Calculated properties

When cation-deficient wurtzite GaN with 4.17% of cation sites vacant to compensate Hf on 12.5% of cation sites (zero external stress, single Ga40Hf6N48 SQS cell, lowest-lying free (unconstrained) switching path found, 48-f.u. cell) is calculated with r²SCAN (remark: not checked against measurements), the ferroelectric switching energy barrier is 83.0 meV per formula unit. When the etch step SF4(g) → F (on 1 Mg) + SF3 (on 2 Mg and 1 O) (SF4 breaking its S-F bond) on (100) face of MgO with no preadsorbed species (supercell cross-section 1.41 nm²) is calculated with rev-vdW-DF2//r2SCAN+rVV10 (remark: not checked against measurements; the path starts from an adduct), the ΔE_ads prior to reaction (< 0 when bound) is -1.29 eV. We ran r²SCAN on an O atom (bonded to 1 Ti at 1.83 Å and 1 Ta at 1.86 Å with an angle of 121°; 1.8 Å into the amorphous Ta2O5 from the electrode's outer plane) in a stack of amorphous Ta2O5 between TiN(001) electrodes with 5.2 more O per nm² (remark: one small model of the interface) and found that its Bader charge on O in the ground state is -1.09 e and its number of screening electrons drawn onto the core-hole atom in states within roughly 1 eV of the Fermi energy is -0.01. When an isolated pair of neutral H and Kr atoms (lowest electronic state found, relative to the separate atoms) is calculated with scalar-relativistic CCSD(T) (remark: not checked against measurements), the pair potential V(r) at r = 0.25 Å is 468.0 eV, the pair potential V(r) at r = 0.3 Å is 314.0 eV, the pair potential V(r) at r = 0.35 Å is 223.1 eV, the pair potential V(r) at r = 0.4 Å is 165.0 eV, the pair potential V(r) at r = 0.45 Å is 125.2 eV and the pair potential V(r) at r = 0.5 Å is 96.21 eV. We ran PBEsol on r2SCAN geometries on slip by 1/3[-1-123] on (11-22) in Cd (P63/mmc) (remark: not checked against measurements) and found that its γus (normal and lateral relaxation) is 336 mJ/m². When bis(tert-butylimido)bis(dimethylamido)molybdenum adsorbed on a full inhibitor layer of butanethiol (bound by BuSH → C4H9S* + ½ H2; 5.6 per nm²), less one molecule per cell, on clean TiN (100) facet (simulation cell cross-section 1.78 nm²) is calculated with transition-state theory on optB88-vdW//r2SCAN+rVV10 (remark: not checked against measurements; its electronic state is in doubt; the reference layer relaxed to a lower form; with estimated vibrations), the log10 of the molecular desorption rate constant in s⁻¹ at 150 °C is 9.3, the log10 of the molecular desorption rate constant in s⁻¹ at 250 °C is 11.3 and the log10 of the molecular desorption rate constant in s⁻¹ at 350 °C is 12.6. When the etch step (*Si)GeCl3 + Cl(g) → *Si• + GeCl4(g) (Cl• breaking the last Ge-Si back bond, from the Ge side) on Si(111) with one H on each top Si atom (1.15 nm^2 surface supercell) is calculated with HSE06-D3(BJ)//r2SCAN+rVV10 (remark: this method missed its lab check on barriers; its electronic state is in doubt; semilocal DFT tends to lower or remove radicals' barriers; the saddle covers only a later part of the step; the saddle covers only part of the step), the reverse reaction barrier with the products still adsorbed is 0.72 eV. When the gas-phase reaction [ZrMe4]2 → 2 ZrMe4 is calculated with a collision-limit estimate on ωB97M(2)//PBE0-D3(BJ) (remark: not checked against measurements; at the collision or kT/h limit), the log10(k∞,max/s⁻¹) at 200 °C is 13.0. We ran r2SCAN + T-matrix on hafnium substituting for aluminum in α-aluminum(III) oxide (#167) (charge-neutral, 1 unpaired spin) (remark: not checked against measurements; leaves out scattering by the defect's spin or reorientation) and found that its phonon frequency at the scattering resonance is 3.3 THz. We ran BEEF-vdW on rescaled rev-vdW-DF2 geometries on substitutional Ag on one Si site 1.5 Å below the Si-terminated IrSi(011) surface (indexed with b < a < c) (remark: the same calculation in rev-vdW-DF2 missed its lab check on pure metals; metastable, as the impurity lies lower away from the site; reference state: a whole plane shifted sideways, so it may depend on the slab's size) and found that its segregation energy relative to the equivalent site 4.5 Å below the surface (negative if this site is favored) is -0.20 eV. We ran PBEsol ΔSCF on r2SCAN+rVV10 geometries on a Mo atom (bonded to 6 C) of intact adsorbed Mo(CO)6 on pristine monoclinic ZrO2(-111) (θ = 0.75 nm⁻²) (remark: its lab check passed, but had no case like this; its calibration, in a metal, may not carry over; less sure for a transition metal in a compound) and found that its Mo 3d5/2 core ionization energy (relative to the vacuum level of the surface with no adsorbate, calibrated using one experimental peak) is 233.01 eV. When ZnO (wurtzite), Cd content 8.33% of cation sites (zero external stress, random alloy modelled by one Zn44Cd4O48 SQS, no domain walls) is calculated with r2SCAN+rVV10 (remark: not checked against measurements), the C11 is 202 GPa, the C12 is 131 GPa, the C13 is 117 GPa, the C33 is 209 GPa and the C44 is 34 GPa. When an O atom (bonded to 1 In and 2 Ga; 3.14 Å from the defect) at an O vacancy holding one H (charge -1; as H on metal; the missing O was bonded to 1 Ga and 2 Zn; nearest metals Zn at 1.6 Å, Ga at 1.7 Å, Zn at 2.1 Å, Zn at 2.8 Å and Zn at 3.7 Å) in reduced-density amorphous InGaZnO4 (ρ = 5.24 g cm⁻³) is calculated with HSE06 on r2SCAN geometries (remark: such values missed their lab check; a learned potential made the glass; it may ionize in a larger cell; metals trap two of the electrons, and in HSE06 such forms are almost never as stable as charge +1), the ¹⁷O quadrupolar coupling constant C_Q is 5.60 MHz. We ran r2SCAN ΔSCF on r2SCAN+rVV10 geometries on a C atom (in C6H16MoN3; bonded to N and 3 C) of the adsorbed product of the step O-Mo(NtBu)2(NMe2)* → O-Mo(NtBu)(NMe2)(NH)* + Me2C=CH2 (earlier: Mo(NtBu)2(NMe2)2 binds at O-H and loses NMe2 as HNMe2) on α-cristobalite SiO2(101) with 4.9 single silanols per nm² (coverage 0.61 per nm²) (remark: its lab check passed, but had no case like this; the product may have lower forms) and found that its C 1s core ionization energy (relative to the vacuum level of the surface with no adsorbate, calibrated using one experimental peak) is 291.62 eV. We ran ωB97M(2)//PBE0-D3(BJ) on the gas-phase reaction SiH3Et → SiH4 + C2H4 (remark: not checked against measurements) and found that its ΔH‡ (298 K), one step is 338.8 kJ/mol. When the reaction SiH3* → SiH* + H2(g) (elimination from an adsorbed fragment; the group's H leaves with one of its own H atoms) at the two atoms of one dimer (Ge-SiH3 and Ge-H) on H/Si(001)-(2×1), H-covered everywhere but the reaction site (periodic surface cell, 2.36 nm²) is calculated with HSE06-D3(BJ)//r2SCAN+rVV10 (remark: not checked against measurements; other bonds change too), the energy of reaction to the separated products is 1.97 eV, the ΔE_rxn (adsorbed products, before desorption) is 1.88 eV and the desorption energy of the gas-phase product is 0.09 eV. When substitutional Hf at the Ti site 4.0 Å below the Al-terminated Al3Ti(110) surface is calculated with RPBE on rescaled rev-vdW-DF2 geometries (remark: the same calculation in rev-vdW-DF2 missed its lab check on pure metals; run without spin, though it may be magnetic), the reaction energy ΔE for host + Hf(s) → Hf-substituted host + Ti(s) is 0.12 eV. When an interstitial fluorine atom in Al3Nb (niobium trialuminide) (#139) (Al3Ti-type structure) is calculated with r²SCAN, the point-defect relaxation volume from a 256-site supercell calculation is 13.4 Å3 and the shortest defect–Al distance is 1.80 Å. We ran HSE06 on r2SCAN geometries on an In atom (bonded to 6 O; 3.32 Å from the defect) at interstitial H (charge -1; as a hydroxyl; nearest metals Ga at 2.5 Å, In at 2.5 Å, In at 2.6 Å, In at 2.7 Å and Zn at 2.8 Å) in amorphous mixed oxide of indium, gallium and zinc in the atomic proportions 1:1:4 (remark: such values missed their lab check, which had only other elements; a learned potential made the glass; it may ionize in a larger cell; metals trap two of the electrons, and in HSE06 such forms are almost never as stable as charge +1; includes a lasting rearrangement of the glass) and found that its QCC C_Q for In-115 is 236 MHz. We ran rev-vdW-DF2 on SiBrCH3 adsorbed on Si-terminated C54-TiSi2(111) and found that its shortest Si–Ti bond length between adsorbate and surface is 2.53 Å, its shortest Si-Si bond length at the adsorbate/surface interface is 2.55 Å, its d_C–H of the adsorbed species is 1.10 Å, its d_C–Si of the adsorbed species is 1.89 Å and its d_Si–Br of the adsorbed species is 2.31 Å. When gaseous CH2Br (name: bromomethyl radical) is calculated with B2GP-PLYP-D3(BJ)//ωB97X-D3(BJ), the ionization energy (adiabatic) is 8.57 eV. We ran r2SCAN + SOC + Boltzmann transport with a constant relaxation time on sodium tin sulfide (NaSnS2) (#166) (cell and coordinates from the r²SCAN meta-GGA) (remark: the same calculation in r2SCAN missed its lab check on Hall coefficients for a constant mean free path; the lattice has imaginary phonons at 295 K in one or more functionals; a component's sign depends on the scattering that is assumed; so anisotropic that a polycrystal's value can lie far from the mean) and found that its low-field Hall coefficient R0 for H ∥ a at T = 295 K is -3.30 ×10⁻¹⁰ m³/C, its RH (ordinary, B → 0, B ∥ c, T = 295 K, negative if electron-like) is -6.47 ×10⁻¹⁰ m³/C and its low-field ordinary Hall constant at 295 K, averaged over field directions (positive if hole-like) is -4.36 ×10⁻¹⁰ m³/C. When the dissociation of adsorbed NH2 into adsorbed NH and H on Cu(111) is calculated with rev-vdW-DF2, the N–H distance in the transition state, breaking bond is 1.62 Å, the magnitude of the TS imaginary frequency with the slab atoms held fixed is 1061 cm-1, the Q_ads^TS (Bader, net) is -0.68 e and the E_ZPE(TS) − E_ZPE(IS) is -0.20 eV. When a freestanding 2.22-nm-thick (111)-oriented thin film of Ir (iridium) (#225) (10 monolayers, 300 K, transport along [1-21]) is calculated with PBEsol on rescaled r2SCAN geometries (remark: not checked against measurements), the width-normalised ballistic conductance for a chemical potential shift of -0.2 eV is 48.7 G₀/nm, the width-normalised ballistic conductance for a chemical potential shift of -0.1 eV is 48.4 G₀/nm, the width-normalised ballistic conductance for a chemical potential shift of +0.1 eV is 49.6 G₀/nm and the width-normalised ballistic conductance for a chemical potential shift of +0.2 eV is 46.4 G₀/nm. We ran RPBE//r2SCAN+rVV10 on the reaction F(g) → F(surface) on F-adsorbed AlN(10-10) (θ = 13.0 F/nm², initially adsorbate-free surface) (0.93 nm^2 surface supercell) (remark: not checked against measurements; a rebuilt layer, which a real surface needn't reach; not fully relaxed) and found that its mean reaction energy between zero coverage and this coverage is -4.65 eV. We ran r²SCAN on B on Si's site next to P on Si's site in beta-Si3N4 (P63/m) (charge 0) (remark: such values missed their lab check) and found that its N 1s binding energy shift relative to defect-free bulk in the initial-state approximation (single atom 0.9 Å from the defect centre) is 0.47 eV, its mean initial-state N 1s binding energy shift of 2 atoms at 2.1 Å from the defect centre, relative to the pristine crystal is -0.30 eV, its mean initial-state N 1s binding energy shift of 2 atoms at 2.2 Å from the defect centre, relative to the pristine crystal is 0.86 eV, its Si 2p binding energy shift relative to defect-free bulk in the initial-state approximation (single atom 2.6 Å from the defect centre) is 0.09 eV, its Si 2p binding energy shift relative to defect-free bulk in the initial-state approximation (single atom 2.7 Å from the defect centre) is 0.04 eV and its N 1s binding energy shift relative to defect-free bulk in the initial-state approximation (single atom 2.9 Å from the defect centre) is -0.39 eV. We ran scalar-relativistic r2SCAN on the isolated neutral Ni–Rb diatomic system (collision: head-on, energy: CM frame, electronic state: lowest found) (remark: not checked against measurements) and found that its r_min at 1 eV is 1.839 Å, its r_min at 3 eV is 1.680 Å, its r_min at 10 eV is 1.474 Å, its r_min at 30 eV is 1.259 Å, its r_min at 100 eV is 1.010 Å and its r_min at 300 eV is 0.800 Å. We ran ωB97M-V/SMD//B3LYP-D4 on the fourth transition state in the aqueous cleavage of the Si-N bond of Si(OH)3-NH2 (a cluster model of silicon nitride) by NH2O⁻ (3 further explicit waters, etchant at 1 mol/L, associative path; at this point: Si-N breaks) and found that its Wiberg bond order (WBO) of the silicon–nitrogen bond to the leaving group is 0.22, its intrinsic atomic orbital (IAO) charge on the Si center is 1.84 e and its IAO partial charge of the leaving nitrogen atom is -0.80 e. When Al-substituting Si at the [001] symmetric tilt Σ5 (310) grain boundary in CsCl-type NiAl (solute concentration at the boundary of 1 atom/0.78 nm²) is calculated with r²SCAN (remark: not checked against measurements), the minimum segregation energy over all sites, relative to a substitutional site in bulk NiAl (negative if bound) is -0.26 eV. We ran r2SCAN ΔSCF on a Hf atom (bonded to 7 O at 2.09 to 2.23 Å and 1 N at 2.66 Å; 2.6 Å into the amorphous HfO2 from the electrode's outer plane) in a stack of amorphous HfO2 film with TiN(001) top and bottom electrodes and 5.2 × 10¹⁴ cm⁻² of extra oxygen (remark: atoms' shifts narrowly missed their lab check; one small model of the interface; the stack has a lower, rebuilt form; the oxide's binding energies are probably too high) and found that its ΔEB(Hf 4f) relative to HfF4 vapor (solid referred to the Fermi level, vapor to the vacuum level) is -8.87 eV. When the gas-phase dissociative electron attachment e⁻ + TMDSO → (CH3)2SiHOSi(CH3)2⁻ + H (parent molecule: 1,1,3,3-tetramethyldisiloxane) is calculated with B2GP-PLYP-D3(BJ)//ωB97X-D3(BJ) (remark: not checked against measurements), the reaction threshold energy from thermochemistry at 0 K is 2.93 eV. We ran r²SCAN on the prismatic stacking fault on (11-20) in BeO (P63mc) (with a shift of 1/2[1-101]) and found that its dilatation normal to the fault plane is 0.148 Å.